Simulation summary

Formula & Space group & Functional & Remark & Energy of formation [eV/atom] & measured \\
\hline
Ge₂SnCl₇F & Cm & hybrid DFT (HSE06) & doubtful: it includes the strain energy of another functional's geometry & -1.01 & - \\
TaAg₅Pt₃ & Imm2 & DFT (LDA) & doubtful: it includes the strain energy of another functional's geometry & -0.10 & - \\
InGa3TeSe3 & Cm & DFT (LDA) & doubtful: it includes the strain energy of another functional's geometry & -0.45 & - \\
MgPtSn & P6̄2m & MS-PBEl & doubtful: it includes the strain energy of another functional's geometry & -0.68 & - \\
PdNi₃GeSi & P3m1 & r²SCAN-L & doubtful: it includes the strain energy of another functional's geometry & -0.31 & - \\
Cr₃Co₅ & Cmmm & DFT (PBEsol) & - & 0.03 & - \\
Fe₇PtNi₆ & P4/mmm & hybrid DFT (HSE06) & doubtful: it relaxed to a cell whose proportions differ from the given one's by over 8% & -0.25 & - \\
ZrSe2 & C2/m & MACE-MPA-0 (machine-learned potential) & - & -1.21 & - \\
Ba₃In₂Bi₃Sb & Cm & AM05 & doubtful: it includes the strain energy of another functional's geometry & -0.71 & - \\
ordered Ge₀.₅Sn₀.₅O₂ & P2₁/c & MACE-MPA-0 (machine-learned potential) & - & -1.77 & - \\
IrPtPd₄Ge₈ & P1̄ & rMS-RPBEl & doubtful: it includes the strain energy of another functional's geometry & -0.39 & - \\
Ti₂ZrMoSe₃S₅ & Cm & hybrid DFT (HSE06) & doubtful: it includes the strain energy of another functional's geometry & -1.21 & - \\
Pd13Si2 & P-1 & DFT (r2SCAN) & - & -0.31 & - \\
Ru₄Ir₄Ni & I4/mmm & BEEF-vdW & doubtful: it includes the strain energy of another functional's geometry & 0.01 & - \\
NiCu₂Zn₃ & P3̄m1 & r²SCAN+rVV10 & - & -0.15 & - \\
Ag₂SiSeTe₂ & Cmc2₁ & vdW-DF3-opt1 & doubtful: it includes the strain energy of another functional's geometry & -0.03 & - \\
Sr₂Zn₃ & Cmce & PET-MAD-S 1.6 (machine-learned potential) & - & -0.20 & - \\
Hf₂TiGe₂ & C2/m & DFT (PBEsol) & - & -0.63 & - \\
CsHO & Pnma & DFT (PBEsol) & - & -1.36 & CsHO (Cmcm): formation enthalpy = -417 kJ/mol (298 K) \\
Ta₅RhPt₄ & P4/mmm & DFT (PBEsol) & - & -0.63 & - \\
AlSiP₃ & Pnma & DFT (PBEsol) & - & -0.35 & - \\
Sr₂InSn & Fm3̄m & hybrid DFT (HSE06) & doubtful: it includes the strain energy of another functional's geometry & -0.52 & - \\
ordered Ge₃Sn₁.₅Si₀.₅C₃ & Pm & DFT (r2SCAN) & - & 0.57 & - \\
CdHg₂Se₃ & Cc & DFT (PBEsol) & - & -0.33 & - \\